Simulation summary

bond scission in Ta(HI)NI3* to give TaNI3* and HI* on the N-terminated ε-TaN(10-11) slab / harmonic transition-state theory on optB88-vdW//rev-vdW-DF2 (remark: the same calculation in rev-vdW-DF2 missed its lab check on barriers; the path may rise further; only an estimate, as no saddle converged) / 200 °C forward rate constant, log10(k/s⁻¹): 12.2 / 300 °C forward rate constant, log10(k/s⁻¹): 12.2 / 400 °C forward rate constant, log10(k/s⁻¹): 12.2 / log10 of the reverse reaction rate per site in s⁻¹ at unit coverages and 300 °C: -3.2
Ni adatom defect in free-standing monolayer MoS2 (2H phase) / rev-vdW-DF2 (remark: not checked against measurements) / binding energy of the free neutral atom to the sheet (positive if bound): 3.43 eV